First-principles data

compound	symmetry	system	theory	remark	substitution energy [eV]
MgSn$_{5}$Te$_{6}$	C2/m	gallium-on-tin substitution (site 2 of 3), 1 in 15	DFT (PBEsol)	doubtful	0.38
scheelite-type CaMoO$_{4}$	I4$_{1}$/a	tantalum-on-molybdenum substitution, 1 in 8	r2SCAN+D3(BJ)-ATM	-	-0.04
Ti$_{2}$TaW$_{2}$N$_{5}$	P3m1	sulfur-on-nitrogen substitution (next to 3 Ta and 3 Ti), 1 in 20	DFT (PBEsol)	-	2.21
A15 Cr$_{3}$Ge	-	manganese-on-germanium substitution, 1 in 8	BEEF-vdW	-	0.85
La$_{2}$Ni$_{3}$PtGe$_{4}$	C222	arsenic-on-germanium substitution (site 1 of 3), 1 in 12	SOGGA	doubtful: it includes the strain energy of another functional's geometry	-0.28
FeCo$_{3}$Ga$_{2}$	P4/mmm	zinc-on-iron substitution, 1 in 4	DFT (r2SCAN)	doubtful: the cells may be in different spin or electronic states, so their differences needn't come from the stated change	0.74
La$_{3}$Rh$_{2}$In$_{3}$	P31m	cadmium-on-indium substitution, 1 in 9	r2SCAN+D3(BJ)-ATM+SOC	doubtful: it includes the strain energy of another functional's geometry	0.40
Ta$_{7}$Mo	P$\bar{1}$	hafnium-on-tantalum substitution (next to 4 Mo and 4 Ta), 1 in 28	PET-OMat-S (machine-learned potential)	-	0.32
paratellurite (TeO$_{2}$)	-	calcium-on-tellurium substitution, 1 in 8	WC	doubtful: it includes the strain energy of another functional's geometry	-3.48
MnGaGe	P4/nmm	arsenic-on-germanium substitution, 1 in 8	DFT (r2SCAN)	-	-0.17
Hf2Ge	I4/mcm	Ta substituting for Hf, 1 in 16	hybrid DFT (HSE06)	-	0.42
Pd$_{3}$As	P1	silicon-on-arsenic substitution, 1 in 8	DFT (LDA)	doubtful: it includes the strain energy of another functional's geometry	-1.21
ordered Hf$_{0.5}$Zr$_{1.5}$AlC	P3m1	fluorine-on-carbon substitution (next to 6 Zr), 1 in 8	r2SCAN+SOC	-	-1.44
MgAl2	Fddd	Ge substituting for Al (next to 8 Al and 4 Mg), 1 in 16	DFT (r2SCAN)	-	0.22
Mo$_{3}$B$_{2}$	P4/mbm	platinum-on-molybdenum substitution (12-fold site), 1 in 18	DFT (r2SCAN)	doubtful	0.03
Fe$_{4}$IrCoSi$_{2}$	P$\bar{4}$m2	aluminum-on-silicon substitution, 1 in 8	SevenNet-l3i5 (machine-learned potential)	-	0.15